Simulation summary

According to transition-state theory on rev-vdW-DF2//r2SCAN+rVV10, the reaction GeH3SiH3(g) + H* → GeH3* + SiH4(g) (exchange with a surface group; the molecule's Ge atom gives one of its own H atoms to the leaving group, and takes the surface's) at a surface Ge atom on H/Ge(110) (1.36 nm² cell) (remark: not checked against measurements) has a log10 of the number of barrier crossings per second per free site from the gas at 1 Torr, 300 °C of -7.5, a log10 of the number of barrier crossings per second per free site from the gas at 1 Torr, 400 °C of -6.0, a log10 of the number of barrier crossings per second per free site from the gas at 1 Torr, 500 °C of -4.8, a common logarithm of the rate constant in s⁻¹ for the adsorbed reactant to cross the barrier at 300 °C of 1.3, a common logarithm of the rate constant in s⁻¹ for the adsorbed reactant to cross the barrier at 400 °C of 3.0 and a common logarithm of the rate constant in s⁻¹ for the adsorbed reactant to cross the barrier at 500 °C of 4.3.
At the transition-state theory on r2SCAN+rVV10 level, the etch step (*O)2SiF2 + H2O(g) → (*O)SiF2(OH) + *OH (H2O breaking the Si-O back bond; once the site has reacted with 1 HF) on α-cristobalite SiO2(101) with 4.9 NH2 per nm² (1.63 nm² cell) (remark: this method missed its lab check on barriers; the surface is metastable, as it has a lower form) shows a decadic logarithm of the barrier-crossing frequency per vacant site in s⁻¹ from the gas at 1 Torr and 25 °C of -11.4, a decadic logarithm of the barrier-crossing frequency per vacant site in s⁻¹ from the gas at 1 Torr and 250 °C of -5.9, a decadic logarithm of the barrier-crossing frequency per vacant site in s⁻¹ from the gas at 1 Torr and 600 °C of -2.9, a log10 of the rate constant in s⁻¹ for passage from the adsorbed state through the TS at 25 °C of -9.2, a log10 of the rate constant in s⁻¹ for passage from the adsorbed state through the TS at 250 °C of -0.5 and a log10 of the rate constant in s⁻¹ for passage from the adsorbed state through the TS at 600 °C of 4.0.